crystal; space group; theory; result
Mg2RhAl; F-43m; r²SCAN; "calculated density 4.69 g/cc; energy above the lowest-energy combination of other phases 160 meV atom⁻¹; cohesive energy (E_coh) 3.54 eV/atom; DOS at the Fermi level 0.38 per eV per atom"
H5O2F; P2_12_12; r²SCAN; "calculated density 1.55 g/cc; energy above the lowest-energy combination of other phases 49 meV atom⁻¹; cohesive energy (E_coh) 3.46 eV/atom"